| compound | space group | method | result |
|---|---|---|---|
| MgHfN2 | P3m1 | r²SCAN | calculated minimum direct band gap 3.68 eV |
| magnesium metavanadate | C2/m | HSE | calculated minimum direct band gap 4.35 eV |
| Be₃Ga₂Hf₃O₁₂ | Ia3̄d | HSE | calculated minimum direct band gap 5.13 eV; bandgap calculated with spin–orbit coupling (SOC) 5.14 eV |
| sulvanite-type copper tantalum selenide | - | HSE | calculated minimum direct band gap 3.03 eV |
| Be₂MgO₈P₂ | P3̄c1 | HSE | calculated minimum direct band gap 7.86 eV |
| BO₈TcTe | C222₁ | HSE | calculated minimum direct band gap 1.15 eV; bandgap calculated with spin–orbit coupling (SOC) 1.15 eV |
| CaF₄K₂ | I4/mmm | HSE | calculated minimum direct band gap 8.07 eV |
| OsAs2Se | P1 | HSE | calculated minimum direct band gap 0.75 eV; bandgap calculated with spin–orbit coupling (SOC) 0.76 eV |